Calculated properties

Calculations on Fd-3m HfW2(110) on Pnma LaGaO3(001) with r2SCAN+rVV10 (remark: this method failed a lab check: work of separation) yield a W_sep of 3.44 J/m^2.
With r2SCAN+rVV10, we obtain for cubic BAs (110) grown on rhombohedral Ga₂O₃ (011̄2) a W_sep of 1.77 J/m^2, a closest atomic contact across the interface of 1.40 angstrom and a dipole-induced potential shift at the interface of 2.03 eV.
With r2SCAN+rVV10, we obtain for orthorhombic SrH₂ (001) grown on hexagonal WSe₂ (0001) a W_sep of 0.333 J/m^2, a closest atomic contact across the interface of 3.01 angstrom and a dipole-induced potential shift at the interface of -0.0473 eV.
Calculations on the rhombohedral YOF (0001)/orthorhombic PtO₂ (100) interface with r2SCAN+rVV10 with HSE06 band edges yield an Ev(film) - Ev(substrate) of -1.28 eV and an Ec(film) - Ec(substrate) of 3.27 eV.
With dielectric-dependent PBE0, we obtain for amorphous Al₀.₈Ho₀.₂O₁.₅/GaN (remark: a learned potential made the glass; 4f levels left out) a calculated energy gap of the insulator of 6.77 eV.
With r2SCAN+rVV10, we obtain for tetragonal V₈N (100) grown on cubic Au (111), fit 4 a W_sep of 4.27 J/m^2, a closest atomic contact across the interface of 2.63 angstrom and a Φ(film) − Φ(substrate) of -0.355 eV.
With r2SCAN+rVV10, we obtain for Pm-3m LaPb3(110) on Cmc21 BaZnF4(010) a closest atomic contact across the interface of 2.50 angstrom and a dipole-induced potential shift at the interface of 1.00 eV.
With r2SCAN+rVV10, we obtain for hexagonal Ti₂AlN (101̄0) grown on cubic KCl (100) (remark: this method failed a lab check: work of separation) a W_sep of 0.106 J/m^2.
With a dielectric-dependent hybrid+SOC, we obtain for the interface of YScO₃ with CaHfO₃, coherently strained to (001)-oriented KTaO₃ an Ev(first layer) - Ev(second layer) of 0.552 eV, a calculated Eg(first layer) of 6.53 eV and a calculated Eg(second layer) of 6.70 eV.
With r2SCAN+rVV10, we obtain for hexagonal WSe₂ (0001) grown on trigonal BaMg₂As₂ (0001), fit 2 a W_sep of 0.394 J/m^2, a closest atomic contact across the interface of 2.85 angstrom and a dipole-induced potential shift at the interface of 0.0263 eV.
Calculations on a cubic LaRh₂ (100) contact to rhombohedral RbLaO₂ (101̄4) with r2SCAN+rVV10 with HSE06 band edges (remark: this method failed a lab check: a barrier's change between two metals on one substrate) yield an n-type barrier height of 1.36 eV and a p-type barrier height of 3.39 eV.
With r2SCAN+rVV10 with HSE06 band edges, we obtain for the cubic Li₂AgSb (110)/tetragonal CuGaS₂ (101) interface an Ev(film) - Ev(substrate) of 1.03 eV and an Ec(film) - Ec(substrate) of -0.489 eV.
Calculations on tetragonal ZnGeP₂ (100) grown on tetragonal Sr₂TiO₄ (001) with r2SCAN+rVV10 yield a W_sep of 1.08 J/m^2, a closest atomic contact across the interface of 1.82 angstrom and a dipole-induced potential shift at the interface of 2.66 eV.
Calculations on the tetragonal CuInS₂ (110)/cubic CdTe (110) interface with r2SCAN+rVV10 with HSE06 band edges yield an Ev(film) - Ev(substrate) of 0.139 eV and an Ec(film) - Ec(substrate) of 0.0361 eV.
Calculations on cubic Ta (100) grown on cubic CaO (100) with r2SCAN+rVV10 yield a closest atomic contact across the interface of 2.18 angstrom and a dipole-induced potential shift at the interface of 3.29 eV.
Calculations on tetragonal V₃B₂ (100) grown on tetragonal MgSiAs₂ (101) with r2SCAN+rVV10 (remark: this method failed a lab check: work of separation) yield a W_sep of 3.07 J/m^2.
With r2SCAN+rVV10 with HSE06 band edges, we obtain for Ir (111) in contact with polar orthorhombic hafnia-structured HfO₂ (110) an n-type barrier height of 3.21 eV.
Calculations on fergusonite YNbO₄ with r2SCAN yield a net magnetization of 0.00 μB/atom.
Calculations on P63/mmc Ti3Al(10-10) on Im-3m W(100), fit 2 with r2SCAN+rVV10 yield a W_sep of 5.15 J/m^2, a closest atomic contact across the interface of 2.49 angstrom and a Φ(film) − Φ(substrate) of -0.139 eV.
With r2SCAN+rVV10 with HSE06 band edges, we obtain for Pna21 ZnCl2(100) on P4/nmm CaHBr(001), fit 2 an Ev(film) - Ev(substrate) of -1.60 eV and an Ec(film) - Ec(substrate) of -1.19 eV.
With r2SCAN+rVV10 with HSE06 band edges, we obtain for the tetragonal Ba₂PbO₄ (112)/hexagonal InN (0001)A interface an Ev(film) - Ev(substrate) of -0.532 eV and an Ec(film) - Ec(substrate) of 1.19 eV.
With r2SCAN+rVV10, we obtain for tetragonal NiF₂ (100) grown on tetragonal Ca₄Sb₂O (001) a W_sep of 1.19 J/m^2, a closest atomic contact across the interface of 2.14 angstrom and a dipole-induced potential shift at the interface of 1.81 eV.
With r2SCAN+rVV10 with HSE06 band edges, we obtain for a cubic Rh (100) contact to cubic MgRh₂O₄ (100) (remark: this method failed a lab check: a barrier's change between two metals on one substrate) an n-type barrier height of 1.72 eV and a p-type barrier height of 1.39 eV.
Calculations on cubic Pt (100) grown on tetragonal Ta₂B (001) with r2SCAN+rVV10 yield a W_sep of 6.87 J/m^2, a closest atomic contact across the interface of 2.60 angstrom and a Φ(film) − Φ(substrate) of 0.742 eV.
Calculations on BiSc₄Te₃ [I4/mmm] with r2SCAN+rVV10 yield a shear modulus G of 36 GPa and a Young's modulus of 92 GPa.
Calculations on chalcopyrite CdSiAs₂ with HSE06 yield a calculated minimum direct energy gap of 1.51 eV and a calculated energy gap including spin-orbit interaction of 1.47 eV. In the lab, CdSiAs2 (I-42d) shows a band gap of 1.6 eV (chalcopyrite, 298 K) and a band gap of 1.6 eV.
With r2SCAN+rVV10, we obtain for cubic BaSnO₃ (100) grown on cubic RuTe₂ (100) a W_sep of 0.534 J/m^2, a closest atomic contact across the interface of 2.66 angstrom and a dipole-induced potential shift at the interface of 0.0363 eV.
Calculations on BaCaGeS₄ [P2₁/m] with r2SCAN+rVV10 yield a ΔEf of -1.66 eV/atom.
Calculations on hexagonal WS₂ (0001) grown on orthorhombic SrBi₂Ta₂O₉ (110) with r2SCAN+rVV10 yield a closest atomic contact across the interface of 2.80 angstrom and a dipole-induced potential shift at the interface of -0.153 eV.
With r2SCAN+rVV10, we obtain for rhombohedral Sb (0001) grown on rhombohedral Bi₂Te₂Se (0001) (remark: this method failed a lab check: work of separation) a W_sep of 0.381 J/m^2.
With r2SCAN+rVV10 with HSE06 band edges, we obtain for the tetragonal AgGaTe₂ (103)/cubic BaO (100) interface an Ev(film) - Ev(substrate) of 0.564 eV and an Ec(film) - Ec(substrate) of -1.60 eV.
With r2SCAN+rVV10, we obtain for orthorhombic OsAs₂ (010) grown on cubic AlP (100), fit 2 a closest atomic contact across the interface of 2.33 angstrom.